Simulation summary

At the HSE06 with spin–orbit coupling level, the Ga0.0625Al0.9375P–Ga0.25Al0.75P heterointerface, strained to Ga0.25Al0.75P (001) shows a CBM of the second layer relative to the first layer of 0.104 eV, a VBM of the first layer relative to the second layer of -0.101 eV, a computed band gap Eg of the first layer of 2.239 eV and a computed band gap Eg of the second layer of 2.242 eV.
At the HSE06 with spin–orbit coupling level, In0.0625Ga0.9375P/AlP0.9375Sb0.0625 on AlP(001) shows a CBM of the second layer relative to the first layer of -0.605 eV, a VBM of the first layer relative to the second layer of 0.200 eV, a computed band gap Eg of the first layer of 2.208 eV and a computed band gap Eg of the second layer of 1.803 eV.
According to a dielectric-dependent hybrid with spin–orbit coupling, the SrSn0.75Zr0.25O3–LaScO3 heterointerface, strained to LaScO3 (001) (remark: this method failed a lab check: barrier for electrons) has a CBM of the second layer relative to the first layer of 1.396 eV.
According to HSE06 with spin–orbit coupling, the ZnS0.375Se0.25Te0.375–Zn0.6875Cd0.3125S0.625Se0.375 heterointerface, strained to GaAs (001) has a CBM of the second layer relative to the first layer of -0.526 eV, a VBM of the first layer relative to the second layer of 0.818 eV, a computed band gap Eg of the first layer of 2.058 eV and a computed band gap Eg of the second layer of 2.350 eV.
According to HSE06 with spin–orbit coupling, the MgS–Zn0.5625Hg0.4375S heterointerface, strained to GaAs (110) has a CBM of the second layer relative to the first layer of -1.589 eV, a VBM of the first layer relative to the second layer of -1.250 eV, a computed band gap Eg of the first layer of 4.532 eV and a computed band gap Eg of the second layer of 1.693 eV.
At the a dielectric-dependent hybrid with spin–orbit coupling level, the SrSn0.75Zr0.25O3–Sr0.5Pb0.5Zr0.5Ti0.5O3 heterointerface, strained to Sr0.5Pb0.5Zr0.5Ti0.5O3 (001) (remark: this method failed a lab check: barrier for electrons) shows a CBM of the second layer relative to the first layer of -0.631 eV.
According to HSE06 with spin–orbit coupling, Al0.6875Ga0.3125N/GaN on AlN(0001) has a CBM of the second layer relative to the first layer of -0.865 eV, a computed band gap Eg of the first layer of 4.797 eV and a computed band gap Eg of the second layer of 3.325 eV.
At the HSE06 with spin–orbit coupling level, ZnS0.4375Te0.5625/AlAs0.3125P0.5625Sb0.125 on Ge(110) (remark: this method failed a lab check: barrier for electrons) shows a CBM of the second layer relative to the first layer of -0.388 eV.